DFT results

HSE06 gives interstitial B atom in the vicinity of the SiO2/Si3N4 interface (1.1 Å into the amorphous Si3N4 from interface 2, bonded to 1 N + 2 O at charge +3, bonded to 1 N + 1 O + 1 Si at charge -1, Fermi level at the VBM of amorphous Si3N4, against α-rhombohedral B) (remark: one site in one model; includes a wider rearrangement of the stack; its rebonding leaves an atom further out short of a bond; not checked against measurements) an E_form(q = +3) of -2.17 eV.
DD-PBE0 on HSE06 geometries gives the Zn(Al)-Ca(Al) associate in wurtzite aluminium nitride (P6_3mc) (charge -1, spin 1/2, about Cs symmetry, nucleus: Zn with 4 N at 1.99 to 2.03 Å, part of the defect, 2.03 Å from the atom with the most spin) a quadrupole coupling constant of ⁶⁷Zn of 16.8 MHz and an atomic spin population (Voronoi partitioning) of 0.013 electrons.
rev-vdW-DF2//r2SCAN+rVV10 gives CO over fluorinated c-In2O3(111) (bixbyite, 10.1 F per nm²) (molecular adsorbate, areal density 0.56 nm⁻²) (remark: not checked against measurements; one of several forms of this termination) an electronic adsorption energy ΔE_ads, exothermic negative of -0.47 eV.
rev-vdW-DF2 predicts that gaseous Ga2(NHtBu)2(NMe2)4 (from the crystal with space group P21/c, 2 formula units per primitive cell, hypothetical packing copied from the Al analogue) has a net dipole moment of 0.00 D and a d_avg(Ga–N) of 1.947 Å.